DFT results

Y10PN (P2/m) by r²SCAN -> longitudinal speed of sound in a polycrystal 4.225 km/s, transverse speed of sound in a polycrystal 2.324 km/s, elastic Debye temperature 250.2 K
wolframite-type scandium orthoniobate, +2% [001] uniaxial strain by GGA-PBEsol -> energy relative to the unstrained cell 2.898 meV/atom, uniaxial stress, positive in tension 4.071 GPa